At the HSE06 on r2SCAN geometries level, the 90-degree Shockley partial in ZnSe (zinc selenide) (F-43m, cubic) (b = 1/6⟨112⟩, line direction ⟨110⟩, slip plane (111), lowest-energy core found, periodic dislocation dipole, core separation 19 Å) (remark: not checked against measurements; a split core, whose energy depends on the cell) shows a total energy per unit length of dislocation line, E_core + Eel + ESF, Se/Zn core average of 0.507 eV/Å.

At the r2SCAN ΔSCF on r2SCAN+rVV10 geometries level, a surface Ta atom (bonded to 5 N, and to O of the adsorbate; 0.7 Å below the adsorbate-free surface's top heavy atom) beside intact adsorbed H2O on structurally distorted (100)-oriented cubic TaN with a bare surface (at a coverage of 0.65/nm²) (remark: its lab check passed, but had no case like this; the thin slab distorts; the surface is metastable, as it has a lower form; the slab is probably too thin, so it may be 0.4 eV off; at best metastable, as a reacted form is lower) shows a Ta 4f7/2 relative binding energy (substrate line set to zero) of -0.11 eV, an initial-state term of ΔEB(Ta 4f7/2) relative to the substrate line of -0.24 eV and a screening component of the substrate-referenced tantalum 4f7/2 binding-energy shift of 0.13 eV.

According to ωB97M-V//ωB97X-D3(BJ), the gas-phase ion-pair formation e⁻ + BMe(NH2)2 → BMe(NH2)⁺ + NH2⁻ + e⁻ (remark: not checked against measurements) has a thermochemical threshold at 0 K of 10.77 eV.

As measured, Cu (Fm-3m) has a = 3.62 Å (fcc, 300 K). At the r²SCAN level, Cu (Fm-3m) shows an a-axis lattice constant of 3.576 Å.

According to ωB97X-D3(BJ), an intermediate minimum on the potential energy surface for the gas-phase ligand exchange WO2Cl2 + BH3 → WH(O)2Cl + BH2Cl (singlet state, old and new bonds both present) has a r_B–Cl (bond formed during the reaction) of 1.94 Å and a Mayer bond order of the B–Cl bond formed in the reaction of 0.76.

At the B2GP-PLYP-D3(BJ)//ωB97X-D3(BJ) level, the gas-phase dissociative ionization e⁻ + SnMe3(CH2Ph) → SnMe2(CH2Ph)⁺ + CH3 + 2 e⁻ (remark: not checked against measurements) shows a thermochemical threshold at 0 K of 8.88 eV.

At the harmonic transition-state theory on RPBE//rev-vdW-DF2 level, the reaction Ti(NH3)I3* → TiI3* + NH3* on N/Ti-terminated TiN(100) (remark: the saddle has no imaginary mode on a rigid slab; a lower minimum than the products' lies just after the saddle) shows a log10 of the reverse rate coefficient in s⁻¹ per surface site at 300 °C, for unit coverages of the reacting species of 9.1.

According to HSE06+rVV10 on r2SCAN+rVV10 geometries, Sr (single atom) / free-standing 1L h-BN with tetravacancy (1 B + 3 adjacent atoms missing) (relaxed adsorbed position, 68 atoms per periodic cell of the sheet) has a highest occupied molecular orbital (HOMO) energy with respect to the vacuum on the atom's side of the sheet of -2.79 eV and a lowest unoccupied level relative to vacuum on the atom side of -2.01 eV.